Computed values

| compound | space group | system | theory | remark | calculated band gap [eV] | observed |
|---|---|---|---|---|---|---|
| Sn3Ge5 | Cm | +1% biaxial strain in the (001) plane | N12 | - | 0.00 | - |
| MgHfN₂ | I4₁/amd, No. 141 | +1.2% [100] uniaxial strain | WC | - | 0.66 | - |
| K₂CuGaF₆ | C2/m, No. 12 | - | DFT-HSE06 | - | 4.64 | - |
| KMgRhCl₆ | P312, No. 149 | - | DFT-r2SCAN | - | 2.23 | - |
| SnGe₃S₂Se₂ | R3m, No. 160 | ε_biax = -1.5% in the (0001) plane, all other strains zero | DFT-r2SCAN | doubtful: it relaxed to a cell whose proportions differ from the given one's by over 8% | 0.00 | - |
| sodium sulfate | I-42m, No. 121 | - | DFT-HSE06 | - | 6.69 | - |
| CoPt₂Ni | P2/m, No. 10 | under biaxial strain of -1.2% in the (001) plane | HSE12 | - | 0.00 | - |
| cubic barium fluoride | - | under biaxial strain of +0.8% in the (110) plane | DFT-HSE06 | - | 8.74 | unstrained BaF2 (Fm-3m): band gap 10.59 eV |
| Ti₂SiGe₃ | P3m1, No. 156 | - | PBEsol+DMFT | - | 0.00 | - |
| CeTeH | P6₃/mmc, No. 194 | - | DFT-PBEsol | - | 0.00 | - |
| Ga2NAs | R3m | at 6 GPa | mBEEF | - | 0.00 | - |
| Al₂B₃N₅ | R3m, No. 160 | - | TASK | - | 3.93 | - |